At the r2SCAN level, the Hf-Ni compound HfNi₁₅ (space group No. 123) shows a d_NN(Ni–Ni) of 2.44 Å and a shortest Hf–Ni distance of 2.51 Å.

At the r2SCAN+rVV10 level, La5Sb4S (space group I4/m) shows a shortest La–S distance of 3.10 Å and a shortest La–Sb distance of 3.19 Å.